Calculated properties

transition-state theory on rev-vdW-DF2//r²SCAN+rVV10 predicts that the reaction [C2H3O2]* + Ru(cymene)(chd) → [C2H3O2]Ru(cymene)* + chd (Ru(cymene)(chd) = (1,3-cyclohexadiene)(p-cymene)ruthenium) at a full inhibitor layer of acetic acid (bound by AcOH + OH* → C2H3O2* + H2O; 3.4 per nm²), less one molecule per cell, on amorphous SiO2 surface bearing 4.1 OH groups per nm² (supercell area 1.45 nm², p_gas = 10 Pa) (remark: not checked against measurements; from a constrained structure, not a true saddle; one patch of a glass that a learned potential made; the slab has a lower form; the true top may be higher; with estimated vibrations) has a log10 of net reaction events per site per second at 150 °C, disregarding competing reactions of -29.5, a log10 of net reaction events per site per second at 250 °C, disregarding competing reactions of -24.4 and a log10 of net reaction events per site per second at 350 °C, disregarding competing reactions of -20.9.
transition-state theory on rev-vdW-DF2//r²SCAN+rVV10 predicts that the reaction Hf(NMe2)4 → C8H23HfN4* + H* (by C-H scission; Hf(NMe2)4 = tetrakis(dimethylamido)hafnium) at a full inhibitor layer of acetylacetone (enol) (bound by Hacac → C5H7O2* + ½ H2; 2.5 per nm²) on Ru (0001), bare (supercell area 1.57 nm², p_gas = 10 Pa) (remark: not checked against measurements; assumes that the H is carried off; the inhibitors move aside, over an unknown barrier; with estimated vibrations) has a log10 of net reaction events per site per second at 150 °C, disregarding competing reactions of -9.2, a log10 of net reaction events per site per second at 250 °C, disregarding competing reactions of -8.7 and a log10 of net reaction events per site per second at 350 °C, disregarding competing reactions of -8.3.
transition-state theory on rev-vdW-DF2//r²SCAN+rVV10 predicts that the reaction Hf(NO3)4 → Hf(NO3)3* + NO3* on amorphous MoO3 with 4.1 OH per nm² (a model of molybdenum's native oxide) (1.46 nm² cell, gas at 10 Pa) (remark: this method missed its lab check on sticking probabilities; a higher saddle may lie on the way; an unconfirmed saddle; an upper limit; one patch of a glass that a learned potential made; other bonds change too; the product can fall back, so it assumes a further step that takes 1 s; with estimated vibrations) has a log10 of net reaction events per site per second at 150 °C, disregarding competing reactions of -18.4, a log10 of net reaction events per site per second at 250 °C, disregarding competing reactions of -17.8, a log10 of net reaction events per site per second at 350 °C, disregarding competing reactions of -17.3 and a log10 of net reaction events per site per second at 450 °C, disregarding competing reactions of -16.9.
transition-state theory on rev-vdW-DF2//r²SCAN+rVV10 gives the reaction O-H* + Hf(NMe2)4 → O-Hf(NMe2)3* + HNMe2 (Hf(NMe2)4 = tetrakis(dimethylamido)hafnium) at a full inhibitor layer of acetic acid (bound by AcOH + OH* → C2H3O2* + H2O; 4.5 per nm²), less one molecule per cell, on hydroxylated m-ZrO2(-111) with 4.5 bridging OH/nm² (supercell area 1.33 nm², p_gas = 10 Pa) (remark: not checked against measurements; from a constrained structure, not a true saddle; with estimated vibrations) a log10 of net reaction events per site per second at 150 °C, disregarding competing reactions of 1.0, a log10 of net reaction events per site per second at 250 °C, disregarding competing reactions of -0.8 and a log10 of net reaction events per site per second at 350 °C, disregarding competing reactions of -1.9.
transition-state theory on r²SCAN+rVV10 gives the reaction HfCp2Cl2 → Hf(C5H5)2Cl* + Cl* (HfCp2Cl2 = dichlorobis(cyclopentadienyl)hafnium) on amorphous Ta2O5 surface bearing 4.7 OH groups per nm² (supercell area 1.27 nm², p_gas = 10 Pa) (remark: this method missed its lab check on sticking probabilities; one patch of a glass that a learned potential made; the product can fall back, so it assumes a further step that takes 1 s; the slab has a lower form) a log10 of net reaction events per site per second at 150 °C, disregarding competing reactions of -1.8, a log10 of net reaction events per site per second at 250 °C, disregarding competing reactions of -2.6, a log10 of net reaction events per site per second at 350 °C, disregarding competing reactions of -4.5 and a log10 of net reaction events per site per second at 450 °C, disregarding competing reactions of -5.9.
transition-state theory on r²SCAN+rVV10 gives the reaction [C6H5N]H* + HfCl4 → [C6H5N]HfCl3* + HCl at a full inhibitor layer of aniline (bound by aniline → C6H6N* + ½ H2; 2.0 per nm²) on Co (0001), bare (supercell area 1.47 nm², p_gas = 10 Pa) (remark: not checked against measurements; from a constrained structure, not a true saddle; the separated products may be too high; the true top may be higher; with estimated vibrations) a log10 of net reaction events per site per second at 150 °C, disregarding competing reactions of -8.1, a log10 of net reaction events per site per second at 250 °C, disregarding competing reactions of -4.0 and a log10 of net reaction events per site per second at 350 °C, disregarding competing reactions of -1.3.
transition-state theory on HSE06-D3(BJ)//r²SCAN+rVV10 gives the reaction C6H11O* + H* → C6H12O at a full inhibitor layer of 3-hexyne (bound by hexyne + H* → C6H11*; 2.8 per nm²) on Cu2O(100) with 5.6 bridging OH per nm² (a model of copper's native oxide) (1.43 nm² cell) (remark: r2SCAN+rVV10 missed its lab check on layers' densities and losses) a log10 of net reaction events per site per second at 150 °C, disregarding competing reactions of -17.0, a log10 of net reaction events per site per second at 250 °C, disregarding competing reactions of -10.0, a log10 of net reaction events per site per second at 350 °C, disregarding competing reactions of -5.4 and a log10 of net reaction events per site per second at 450 °C, disregarding competing reactions of -2.0.
transition-state theory on r²SCAN+rVV10 gives the reaction O-H* + AlMe2(OiPr) → O-AlMe2* + iPrOH (AlMe2(OiPr) = isopropoxodimethylaluminium) at a full inhibitor layer of bis(dimethylamino)dimethylsilane (bound by SiMe2(NMe2)2 + H* → SiC4H12N* + C2H7N; 1.8 per nm²) on amorphous Al2O3 surface bearing 7.2 OH groups per nm² (supercell area 1.11 nm², p_gas = 10 Pa) (remark: not checked against measurements; one patch of a glass that a learned potential made; the slab has a lower form; with estimated vibrations) a log10 of net reaction events per site per second at 150 °C, disregarding competing reactions of -3.2, a log10 of net reaction events per site per second at 250 °C, disregarding competing reactions of 0.2 and a log10 of net reaction events per site per second at 350 °C, disregarding competing reactions of 1.1.
transition-state theory on HSE06-D3(BJ)//r²SCAN+rVV10 predicts that the reaction SiH4 → SiH3* + H* on adsorbate-free Si0.5Ge0.5(100) with p(2×2) dimer buckling (supercell area 1.22 nm², p_gas = 10 Pa) (remark: r2SCAN+rVV10 missed its lab check on sticking probabilities; a lower path may exist; one random arrangement of the alloy) has a log10 of net reaction events per site per second at 150 °C, disregarding competing reactions of 2.1, a log10 of net reaction events per site per second at 250 °C, disregarding competing reactions of 2.0, a log10 of net reaction events per site per second at 350 °C, disregarding competing reactions of 2.0 and a log10 of net reaction events per site per second at 450 °C, disregarding competing reactions of 1.9.
transition-state theory on r²SCAN+rVV10 gives the reaction HfCl4 → HfCl3* + Cl* at a full inhibitor layer of acetylacetone (enol) (bound by Hacac → C5H7O2* + ½ H2; 3.4 per nm²) on bare TiN(100) (1.78 nm² cell, gas at 10 Pa) (remark: not checked against measurements; from a constrained structure, not a true saddle; the product can fall back, so it assumes a further step that takes 1 s; with estimated vibrations) a log10 of net reaction events per site per second at 150 °C, disregarding competing reactions of -13.7, a log10 of net reaction events per site per second at 250 °C, disregarding competing reactions of -13.6 and a log10 of net reaction events per site per second at 350 °C, disregarding competing reactions of -13.5.
transition-state theory on HSE06-D3(BJ)//r²SCAN+rVV10 gives the reaction Hf(NMe2)4 → HfC8H24N4* (in which the surface's N-Si bond parts; Hf(NMe2)4 = tetrakis(dimethylamido)hafnium) on amorphous Si3N4 surface with 4.3 NH2 nm⁻² and 4.3 NH nm⁻² (supercell area 1.16 nm², p_gas = 10 Pa) (remark: r2SCAN+rVV10 missed its lab check on sticking probabilities; its edge-sharing tetrahedra may be unusually reactive; one patch of a glass that a learned potential made; other bonds change too; the adsorbed molecule has a nearly broken bond; the slab has a lower form; with estimated vibrations) a log10 of net reaction events per site per second at 150 °C, disregarding competing reactions of -7.3, a log10 of net reaction events per site per second at 250 °C, disregarding competing reactions of -7.2, a log10 of net reaction events per site per second at 350 °C, disregarding competing reactions of -7.1 and a log10 of net reaction events per site per second at 450 °C, disregarding competing reactions of -7.0.
transition-state theory on r²SCAN+rVV10 predicts that the reaction HfCl4 → HfCl3* + Cl* at a full inhibitor layer of ethanol (bound by EtOH → C2H5O* + H*; 5.1 per nm²), less one molecule per cell, on bare C54-TiSi2(001) slab (supercell area 1.57 nm², p_gas = 10 Pa) (remark: not checked against measurements; from a constrained structure, not a true saddle; the inhibitors move aside, over an unknown barrier; the product can fall back, so it assumes a further step that takes 1 s; the slab has a lower form; with estimated vibrations) has a log10 of net reaction events per site per second at 150 °C, disregarding competing reactions of -0.3, a log10 of net reaction events per site per second at 250 °C, disregarding competing reactions of -2.9 and a log10 of net reaction events per site per second at 350 °C, disregarding competing reactions of -4.6.
transition-state theory on r²SCAN+rVV10 predicts that the reaction Hf(OtBu)4 → Hf(OtBu)3* + OtBu* (Hf(OtBu)4 = tetrakis(tert-butoxo)hafnium) at a full inhibitor layer of 3-hexyne (bound by hexyne → C6H9* + ½ H2; 2.7 per nm²), less one molecule per cell, on Cu (111), bare (supercell area 1.48 nm², p_gas = 10 Pa) (remark: not checked against measurements; the inhibitors move aside, over an unknown barrier; with estimated vibrations) has a log10 of net reaction events per site per second at 150 °C, disregarding competing reactions of -20.0, a log10 of net reaction events per site per second at 250 °C, disregarding competing reactions of -17.1 and a log10 of net reaction events per site per second at 350 °C, disregarding competing reactions of -15.3.
transition-state theory on rev-vdW-DF2//r²SCAN+rVV10 predicts that the reaction GeH4 → GeH3* + H* (opening one of the surface's Si-Si bonds) on Cl-passivated Si(100)-2×1 with each dimer atom bonded to one Cl (supercell area 1.18 nm², p_gas = 10 Pa) (remark: this method missed its lab check on sticking probabilities; an approximate top, which may be no true saddle; the product can fall back, so it assumes a further step that takes 1 s) has a log10 of net reaction events per site per second at 150 °C, disregarding competing reactions of -20.4, a log10 of net reaction events per site per second at 250 °C, disregarding competing reactions of -16.4, a log10 of net reaction events per site per second at 350 °C, disregarding competing reactions of -15.4 and a log10 of net reaction events per site per second at 450 °C, disregarding competing reactions of -14.8.
transition-state theory on optB88-vdW//r²SCAN+rVV10 predicts that the reaction O-H* + TiCl4 → O-TiCl3* + HCl at a full inhibitor layer of aniline (bound by aniline + OH* → C6H6N* + H2O; 2.7 per nm²), less one molecule per cell, on amorphous TiO2 surface bearing 4.1 OH groups per nm² (supercell area 1.46 nm², p_gas = 10 Pa) (remark: not checked against measurements; one patch of a glass that a learned potential made; with estimated vibrations) has a log10 of net reaction events per site per second at 150 °C, disregarding competing reactions of 1.7, a log10 of net reaction events per site per second at 250 °C, disregarding competing reactions of 3.8 and a log10 of net reaction events per site per second at 350 °C, disregarding competing reactions of 4.2.
transition-state theory on r²SCAN+rVV10 predicts that the reaction MoCl5 → MoCl4* + Cl* at a full inhibitor layer of butanal (bound by butanal → C4H7O* + ½ H2; 5.9 per nm²), less one molecule per cell, on Mo (110), bare (supercell area 1.54 nm², p_gas = 10 Pa) (remark: not checked against measurements; each molecule is taken to wait as the bound ion; from a constrained structure, not a true saddle; other bonds change too; the adsorbed precursor is ionized, so this holds only at about one per cell; the inhibitors move aside, over an unknown barrier; the product can fall back, so it assumes a further step that takes 1 s; the top may be a constrained point on the way into the layer; with estimated vibrations) has a log10 of net reaction events per site per second at 250 °C, disregarding competing reactions of 3.8, a log10 of net reaction events per site per second at 400 °C, disregarding competing reactions of 4.1 and a log10 of net reaction events per site per second at 550 °C, disregarding competing reactions of 2.6.
transition-state theory on r²SCAN+rVV10 gives the reaction SiMe2(nOct)(NMe2) → C12H28NSi* + H* (by C-H scission; SiMe2(nOct)(NMe2) = (dimethylamino)dimethyl(octyl)silane) on W (110), bare (supercell area 1.48 nm², p_gas = 10 Pa) (remark: this method missed its lab check on sticking probabilities; crowded by its periodic images) a log10 of net reaction events per site per second at 150 °C, disregarding competing reactions of 4.2, a log10 of net reaction events per site per second at 250 °C, disregarding competing reactions of 4.2, a log10 of net reaction events per site per second at 350 °C, disregarding competing reactions of 4.2 and a log10 of net reaction events per site per second at 450 °C, disregarding competing reactions of 4.1.
transition-state theory on optB88-vdW//r²SCAN+rVV10 predicts that the reaction HfCl4 → HfCl3* + Cl* at a full inhibitor layer of butylphosphonic acid (bound by BuPO3H2 + OH* → PC4H10O3* + H2O; 3.3 per nm²) on amorphous HfO2 with 6.7 OH per nm² (1.19 nm² cell, gas at 10 Pa) (remark: not checked against measurements; a lower path may exist; from a constrained structure, not a true saddle; one patch of a glass that a learned potential made; the product can fall back, so it assumes a further step that takes 1 s; the top may be a constrained point on the way into the layer; with estimated vibrations) has a log10 of net reaction events per site per second at 150 °C, disregarding competing reactions of -0.7, a log10 of net reaction events per site per second at 250 °C, disregarding competing reactions of -2.4 and a log10 of net reaction events per site per second at 350 °C, disregarding competing reactions of -4.2.
transition-state theory on HSE06-D3(BJ)//r²SCAN+rVV10 gives the reaction MoOCl3* + H2 → MoHCl3(OH)* on AlN(0001), with NH2 on three in four of the top Al atoms and NH3 on the rest, carrying the product of N-H* + MoOCl4 → N-MoOCl3* + HCl (1.00 nm² cell, gas at 10 Pa) (remark: not checked against measurements; the polar slab has an unscreened field; the precursor's own reaction is doubtful; the product can fall back, so it assumes a further step that takes 1 s; the reference surface relaxed to a lower form; with estimated vibrations) a log10 of net reaction events per site per second at 150 °C, disregarding competing reactions of -22.4, a log10 of net reaction events per site per second at 250 °C, disregarding competing reactions of -17.6, a log10 of net reaction events per site per second at 350 °C, disregarding competing reactions of -15.2 and a log10 of net reaction events per site per second at 450 °C, disregarding competing reactions of -14.6.